Compound	Symmetry	System	Theory	Remark	Substitution energy [eV]
tungsten molybdenum rhenium sulfide W2MoReS8	Pmm2	Nb on the W site (site 1 of 2), sublattice concentration 1/4	LDA	doubtful: it includes the strain energy of another functional's geometry	-2.26
beryllium yttrium tantalum silicide Be2YTaSi2	P-3m1	La on the Y site, sublattice concentration 1/4	PBEsol	-	0.66